At the transition-state theory on ωB97M-V//r2SCAN+rVV10 level, the reaction O-H* + SiH2(NEt2)2 → O-SiH2(NEt2)* + HNEt2 (SiH2(NEt2)2 = bis(diethylamino)silane) on a-SiO2 with an OH site density of 4.1 sites/nm² (1.45 nm² slab cell, gas phase at 10 Pa) (remark: r2SCAN+rVV10 missed its lab check on sticking probabilities; one patch of a glass that a learned potential made; the reference surface relaxed to a lower form; the slab has a lower form) shows a log10 of the net rate per site in s⁻¹, ignoring competing reactions (150 °C) of 4.2, a log10 of the net rate per site in s⁻¹, ignoring competing reactions (250 °C) of 3.0, a log10 of the net rate per site in s⁻¹, ignoring competing reactions (350 °C) of 1.9 and a log10 of the net rate per site in s⁻¹, ignoring competing reactions (450 °C) of 1.1.

At the transition-state theory on optB88-vdW//r2SCAN+rVV10 level, the reaction N-H* + Hf(MeCp)2Me2 → N-Hf(MeCp)2Me* + CH4 (Hf(MeCp)2Me2 = dimethylbis(methylcyclopentadienyl)hafnium) at a full inhibitor layer of acetylacetone (enol) (bound by Hacac + NH2* → C5H7O2* + NH3; 3.4 per nm²) on a-Si3N4 with 4.3 NH2/nm² and 4.3 NH/nm² (1.16 nm² slab cell, gas phase at 10 Pa) (remark: not checked against measurements; from a constrained structure, not a true saddle; its edge-sharing tetrahedra may be unusually reactive; one patch of a glass that a learned potential made; the final products' energy is unknown; the slab has a lower form; with estimated vibrations) shows a log10 of the net rate per site in s⁻¹, ignoring competing reactions (150 °C) of -93.6, a log10 of the net rate per site in s⁻¹, ignoring competing reactions (250 °C) of -76.4 and a log10 of the net rate per site in s⁻¹, ignoring competing reactions (350 °C) of -64.6.

At the transition-state theory on rev-vdW-DF2//r2SCAN+rVV10 level, the reaction [C2H5O]* + HfCp(NMe2)3 → NMe2* + [C2H5O]Hf(C5H5)(NMe2)2 (HfCp(NMe2)3 = (cyclopentadienyl)tris(dimethylamido)hafnium) at a full inhibitor layer of ethanol (bound by EtOH + OH* → C2H5O* + H2O; 5.9 per nm²) on a-HfO2 with an OH site density of 6.7 sites/nm² (1.19 nm² slab cell, gas phase at 10 Pa) (remark: not checked against measurements; a higher saddle may lie on the way; from a constrained structure, not a true saddle; in the adsorbed product the ligand only bridges to the surface; one patch of a glass that a learned potential made; the constraint may raise the top; with estimated vibrations) shows a log10 of the net rate per site in s⁻¹, ignoring competing reactions (150 °C) of -38.7, a log10 of the net rate per site in s⁻¹, ignoring competing reactions (250 °C) of -32.7 and a log10 of the net rate per site in s⁻¹, ignoring competing reactions (350 °C) of -28.6.

At the transition-state theory on r2SCAN+rVV10 level, the reaction [C2H3O2]* + Mo(MeCp)(CO)2(NO) → [C2H3O2]Mo(MeCp)(CO)(NO)* + CO (Mo(MeCp)(CO)2(NO) = dicarbonyl(methylcyclopentadienyl)(nitrosyl)molybdenum) at a full inhibitor layer of acetic acid (bound by AcOH + OH* → C2H3O2* + H2O; 5.4 per nm²) on amorphous Al2O3 with 7.2 OH per nm² (1.11 nm² cell, gas at 10 Pa) (remark: not checked against measurements; from a constrained structure, not a true saddle; one patch of a glass that a learned potential made; the reference layer relaxed to a lower form; the slab has a lower form; with estimated vibrations) shows a log10 of the net rate per site in s⁻¹, ignoring competing reactions (150 °C) of -13.8, a log10 of the net rate per site in s⁻¹, ignoring competing reactions (250 °C) of -11.6 and a log10 of the net rate per site in s⁻¹, ignoring competing reactions (350 °C) of -10.1.

According to transition-state theory on optB88-vdW//r2SCAN+rVV10, the reaction aniline → C6H6N* + H* (by C-H scission) on bare Cu(111) (0.88 nm² cell, gas at 10 Pa) (remark: r2SCAN+rVV10 missed its lab check on sticking probabilities; assumes that the H is carried off; with estimated vibrations) has a log10 of the net rate per site in s⁻¹, ignoring competing reactions (150 °C) of -7.0, a log10 of the net rate per site in s⁻¹, ignoring competing reactions (250 °C) of -5.7, a log10 of the net rate per site in s⁻¹, ignoring competing reactions (350 °C) of -4.8 and a log10 of the net rate per site in s⁻¹, ignoring competing reactions (450 °C) of -4.2.

According to transition-state theory on optB88-vdW//r2SCAN+rVV10, the reaction HfI4 → HfI4* (between the inhibitors) at a full inhibitor layer of bis(dimethylamino)dimethylsilane (bound by SiMe2(NMe2)2 → SiC6H17N2* + ½ H2; 1.9 per nm²) on Ru (0001), bare (1.57 nm² slab cell, gas phase at 10 Pa) (remark: not checked against measurements; from a constrained structure, not a true saddle; the inhibitors move aside, over an unknown barrier; the top may be a constrained point on the way into the layer; with estimated vibrations) has a log10 of the net rate per site in s⁻¹, ignoring competing reactions (150 °C) of -6.6, a log10 of the net rate per site in s⁻¹, ignoring competing reactions (250 °C) of -5.6 and a log10 of the net rate per site in s⁻¹, ignoring competing reactions (350 °C) of -4.9.

At the transition-state theory on rev-vdW-DF2//r2SCAN+rVV10 level, the reaction Hf(NMe2)4 → C8H23HfN4* + H* (by C-H scission; Hf(NMe2)4 = tetrakis(dimethylamido)hafnium) at a full inhibitor layer of aniline (bound by aniline → C6H6N* + ½ H2; 2.0 per nm²), less one molecule per cell, on bare W(110) (1.48 nm² cell, gas at 10 Pa) (remark: not checked against measurements; an unconfirmed saddle; with estimated vibrations) shows a log10 of the net rate per site in s⁻¹, ignoring competing reactions (150 °C) of 4.1, a log10 of the net rate per site in s⁻¹, ignoring competing reactions (250 °C) of 4.1 and a log10 of the net rate per site in s⁻¹, ignoring competing reactions (350 °C) of 4.0.